First-principles data

Formula  Space group  Method  Remark  Result
rhombohedral PbZn₄Se₃Te₂  R3m  r²SCAN  -  mass density 5.792 g cm⁻³; average nearest-neighbor distance ⟨dNN⟩ 2.573 angstrom; lattice parameter along the a axis 4.144 angstrom; lattice constant c 55.58 angstrom; mean distance d_avg of the 4 nearest atoms from the Pb site 3.112 angstrom
orthorhombic Mo₂TiSi₃  Amm2  r²SCAN  without LO-TO splitting  top zone-centre optical mode 399 cm^-1
CsRb2Ir3S6  Cm  PBEsol  -  aggregate shear-wave velocity VS 2.412 km/s; Debye characteristic temperature from elastic data 289.5 K
orthorhombic CoGaS  Pmn2₁  HSE06  -  V/N 14.1 Å³ per atom